Simulation summary

Crystal	Case	Functional	Remark	Result
4H-SiC(0001) with a monolayer of H (one on each outermost Si atom)	etch step (*C)2SiH2 + H(g) → (*C)SiH3 + *C• (H• breaking the Si-C back bond, from the Si side; once the site has reacted with 1 H2), 0.98 nm² cell	RPBE//r2SCAN+rVV10	r2SCAN+rVV10 missed its lab check on barriers; a lower path may exist; on the hexagonally stacked one of this polytype's two terraces; other bonds change too; semilocal DFT tends to lower or remove radicals' barriers	backward activation energy E$_a$,b 0.45 eV
unsaturated bond on a Ge atom bonded to three other Ge atoms, close to the interface of SiO$_2$ on Ge(001)	1.1 Å into the Ge from interface 2, total charge 0, reaction: Ge• + H2 → Ge-H + H	RPBE	one path at one site in one model; the end was held apart, and is no minimum; a doubtful saddle; no saddle lies above both ends; not checked against measurements	energy of the transition state relative to the final state 0.00 eV